DFT results

HISS predicts that the (100) surface of CsRbPdSe2 (space group Imm2) (3.8 Å film) has a theoretical band gap of 1.66 eV.
optB88-vdW gives Ta substituting for Ti in Ti6Ir7Al16 (space group Fm-3m) (1 in 6) a density of states within about 0.4 eV of the Fermi level of 0.450 states/eV per atom.
LDA predicts that Zr4AsSeS4 (space group No. 8) has a density of states within about 0.4 eV of the Fermi level of 0.430 states/eV per atom.
LDA gives a sulfur-for-phosphorus substitution (SP) in ordered CaNi2P0.5As1.5 (space group No. 115) (1 in 4) (remark: doubtful: it includes the strain energy of another functional's geometry) a substitution energy of -0.22 eV.
HSE06 gives a (11-20)-oriented surface of ordered In0.75Ga0.25P0.25As0.75 (space group No. 156) (4.2 Å film) a theoretical smallest direct gap of 2.505 eV.
r2SCAN gives a (010)-oriented surface of intermetallic Ti3MoGa2 (space group No. 65) (12.9 Å film) a surface energy of 1.71 J/m².
PBEsol predicts that AlB2PAs2 (space group Imm2) has a lattice constant a of 3.500 Å, a lattice constant b of 10.52 Å, a lattice constant c of 5.087 Å, a density of 4.067 g/cm³, a mean distance to the nearest neighbour of 2.068 Å and a mean distance from P to its 2 nearest neighbours of 1.972 Å.
PET-OMAD-S (machine-learned potential) predicts that a neutral Ag vacancy (site 1 of 7) in AuAg14Bi (space group Amm2) (32-atom cell, from the pure elements) has a formation energy of 1.03 eV.